Calculated properties

a-InGaZnO (In:Ga:Zn = 5:1:6), Zn atom (bonded to 4 O; 3.57 Å from the defect) at interstitial H (charge -1; as H on metal; nearest metals Zn at 1.7 Å, Zn at 1.8 Å, Zn at 2.9 Å, Zn at 2.9 Å and In at 3.1 Å); r²SCAN (remark: not checked against measurements; a learned potential made the glass; usually not the lowest form at this charge; without the cell's charged background, about 0.2 eV higher per unit of positive charge; with the core hole its sign may differ); Zn 1s XPS binding energy shift (initial-state approximation) referenced to the mean of all Zn sites in the defect-free film: -0.05 eV; initial-state chemical shift of the Zn 1s XPS binding energy from the same atom's defect-free value: -0.01 eV
amorphous Ga-Zn oxide (Ga:Zn = 1:5), Zn atom (bonded to 4 O; 2.85 Å from the defect) at an O vacancy holding one H (charge +1; as H on metal; the missing O was bonded to 1 Ga and 3 Zn; nearest metals Zn at 1.9 Å, Ga at 2.0 Å, Zn at 2.0 Å, Zn at 2.4 Å and Zn at 3.1 Å); r²SCAN (remark: not checked against measurements; a learned potential made the glass; without the cell's charged background, about 0.2 eV higher per unit of positive charge; with the core hole its sign may differ); Zn 1s XPS binding energy shift (initial-state approximation) referenced to the mean of all Zn sites in the defect-free film: 0.07 eV; initial-state chemical shift of the Zn 1s XPS binding energy from the same atom's defect-free value: 0.19 eV
amorphous InZnO_x (In/Zn = 1/2), Zn atom (bonded to 4 O; 3.40 Å from the defect) at interstitial H (charge +1; as a hydroxyl; nearest metals Zn at 2.5 Å, In at 2.6 Å, Zn at 2.6 Å, Zn at 2.6 Å and In at 3.0 Å); r²SCAN (remark: not checked against measurements; a learned potential made the glass; includes a lasting rearrangement of the glass; without the cell's charged background, about 0.2 eV higher per unit of positive charge; with the core hole its sign may differ); Zn 1s XPS binding energy shift (initial-state approximation) referenced to the mean of all Zn sites in the defect-free film: -0.29 eV; initial-state chemical shift of the Zn 1s XPS binding energy from the same atom's defect-free value: 0.14 eV
amorphous GaZnO_x (Ga/Zn = 2/1), Zn atom (with a share of the trapped electrons; neighbours O at 1.89, 1.98 and 2.48 Å; nearest metal Ga at 2.30 Å; 4.29 Å from the defect) at an O vacancy holding one H (charge -1; as H on metal; the missing O was bonded to 3 Ga; nearest metals Ga at 1.5 Å, Ga at 2.0 Å, Zn at 2.7 Å, Ga at 2.8 Å and Zn at 3.4 Å); r²SCAN (remark: not checked against measurements; a learned potential made the glass; metals trap two of the electrons; without the cell's charged background, about 0.2 eV higher per unit of positive charge; with the core hole its sign may differ); Zn 1s XPS binding energy shift (initial-state approximation) referenced to the mean of all Zn sites in the defect-free film: 0.41 eV; initial-state chemical shift of the Zn 1s XPS binding energy from the same atom's defect-free value: 0.25 eV